Calculated properties

With PET-OMat-S (machine-learned potential), we obtain for IGZO (InGaZnO4) (R3m, No. 160) (-1.2% biaxial strain in the (0001) plane) a lowest optical phonon at the zone centre (negative if imaginary) of 84.96 cm⁻¹.